First-principles data

RPBE at r2SCAN's lattice predicts that O on C's site next to O on C's site in C (Fd-3m) (charge +1, Cs symmetry) has a mean distance from O to 2 C neighbours for the defect's O with the shorter distance to its nearest C, 96-site cell, one k-point of 1.418 Å and a mean O–C distance (3 C neighbours) at the defect O with the longer distance to its nearest C, 96-site cell, 1 k-point of 1.526 Å.